1. β-SiC, P(Si)-V(C), 3C polytype, charge 0, spin 1/2, about Cs symmetry, nucleus: Si with 3 C at 1.88 to 1.98 Å, 3.03 Å from the atom with the most spin, mean of 2 alike: HSE06 hybrid DFT integrated spin magnetization in the atom's Voronoi volume 0.079 electrons, s-orbital spin population in the atom's PAW sphere 0.003 electrons, p-orbital spin population in the atom's PAW sphere 0.010 electrons, integrated d spin density inside the atomic PAW sphere 0.013 electrons
2. ordered Hf0.5Zr0.5O2 (space group Pc), Co(Hf), polar orthorhombic phase, Hf and Zr in alternate (001) planes, charge -3, spin 1, about C1 symmetry, nucleus: Zr with 7 O at 1.97 to 2.29 Å, 3.15 Å from the atom with the most spin: r²SCAN on HSE06 geometries integrated spin magnetization in the atom's Voronoi volume -0.039 electrons
3. zinc-blende GaAs (space group F-43m), vanadium (V, which isn't a vacancy) on Ga's site, charge 0, spin 1, about Td symmetry, nucleus: V with 4 As at 2.47 Å, part of the defect and with the most spin: PBEsol on HSE06 geometries integrated spin magnetization in the atom's Voronoi volume 2.053 electrons
4. α-Al2O3 (space group R-3c), C(Al)-Y(Al), charge 0, spin 1/2, about C1 symmetry, nucleus: C with 3 O at 1.38 to 1.39 Å, part of the defect and with the most spin: r²SCAN on HSE06 geometries integrated spin magnetization in the atom's Voronoi volume 0.671 electrons
5. zinc-blende SiGe (space group F-43m), Mn on Si's site, an ordered alloy, charge 0, spin 3/2, about C3v symmetry, nucleus: Ge with 3 Si at 2.37 to 2.40 Å and 1 Mn at 2.51 Å, 2.51 Å from the atom with the most spin, mean of 3 alike: HSE06 hybrid DFT (remark: may be spin-contaminated; sensitive to the k-mesh) integrated spin magnetization in the atom's Voronoi volume -0.208 electrons, s-orbital spin population in the atom's PAW sphere -0.017 electrons, p-orbital spin population in the atom's PAW sphere -0.141 electrons, integrated d spin density inside the atomic PAW sphere 0.005 electrons
6. HfSiO4 (space group I41/amd), N on O's site next to Ti on Hf's site, charge 0, spin 1/2, about Cs symmetry, nucleus: Ti with 7 O at 2.01 to 2.27 Å and 1 N at 2.06 Å, part of the defect, 2.06 Å from the atom with the most spin: DD-PBE0 on HSE06 geometries integrated spin magnetization in the atom's Voronoi volume -0.022 electrons
7. diamond cubic Si (space group Fd-3m), Au on Si's site next to In on Si's site, charge +1, spin 1/2, about Cs symmetry, nucleus: Si with 3 Si at 2.33 to 2.35 Å and 1 In at 2.54 Å, 6.27 Å from the atom with the most spin: HSE06 hybrid DFT integrated spin magnetization in the atom's Voronoi volume 0.049 electrons, s-orbital spin population in the atom's PAW sphere 0.002 electrons, p-orbital spin population in the atom's PAW sphere 0.021 electrons
8. zinc blende GaP, Mg(Ga)-V(P), charge +1, spin 1/2, about C3v symmetry, nucleus: P with 4 Ga at 2.36 Å, 5.77 Å from the atom with the most spin, mean of 6 alike: PBEsol on HSE06 geometries (remark: this charge is never the stable one) integrated spin magnetization in the atom's Voronoi volume 0.005 electrons
9. monoclinic HfO2, Sn(Hf)-W(Hf), charge -2, spin 1, about C1 symmetry, nucleus: Hf with 7 O at 2.04 to 2.24 Å, 3.39 Å from the atom with the most spin: PBEsol on HSE06 geometries integrated spin magnetization in the atom's Voronoi volume 0.012 electrons
10. monoclinic ZrO2, Cl(O)-Ga(Zr), charge -1, spin 1/2, on the O site with 3 Zr at a mean 2.09 Å, about C1 symmetry, nucleus: Zr with 7 O at 2.03 to 2.32 Å, 3.97 Å from the atom with the most spin: DD-PBE0 on HSE06 geometries (remark: this charge is never the stable one) integrated spin magnetization in the atom's Voronoi volume 0.024 electrons
11. A-La2O3, Y(La)-Zr(La), charge 0, spin 1/2, about Cs symmetry, nucleus: Y with 6 O at 2.25 to 2.41 Å, part of the defect, 3.95 Å from the atom with the most spin: DD-PBE0 on HSE06 geometries (remark: this charge is never the stable one) integrated spin magnetization in the atom's Voronoi volume 0.004 electrons
12. ZB InP, Mg(In)-V(P), charge +1, spin 1/2, about C3v symmetry, nucleus: In with 3 P at 2.52 Å, with the most spin, mean of 3 alike: PBEsol on HSE06 geometries (remark: this charge is never the stable one) integrated spin magnetization in the atom's Voronoi volume 0.181 electrons
13. monoclinic Ga2O3, Ca(Ga), charge +1, spin 1, on the Ga site with 6 O at a mean 2.00 Å, about C1 symmetry, nucleus: Ga with 4 O at 1.81 to 1.88 Å, 3.59 Å from the atom with the most spin: PBEsol on HSE06 geometries integrated spin magnetization in the atom's Voronoi volume -0.002 electrons
14. β-Si3N4, vanadium-for-silicon substitution, charge 0, spin 1/2, about Cs symmetry, nucleus: Si with 4 N at 1.72 to 1.73 Å, 3.08 Å from the atom with the most spin: r²SCAN on HSE06 geometries integrated spin magnetization in the atom's Voronoi volume 0.004 electrons
15. wurtzite AlN (space group P63mc), Li on Al's site next to Sc on Al's site, charge +1, spin 3/2, about Cs symmetry, nucleus: Sc with 4 N at 2.03 to 2.08 Å, part of the defect, 3.02 Å from the atom with the most spin: PBEsol on HSE06 geometries integrated spin magnetization in the atom's Voronoi volume 0.011 electrons
16. wurtzite GaN, Li(Ga)-S(N), charge +1, spin 1, about Cs symmetry, nucleus: Ga with 4 N at 1.94 to 1.95 Å, 3.53 Å from the atom with the most spin, mean of 2 alike: HSE06 hybrid DFT integrated spin magnetization in the atom's Voronoi volume -0.002 electrons, s-orbital spin population in the atom's PAW sphere -0.001 electrons, p-orbital spin population in the atom's PAW sphere -0.001 electrons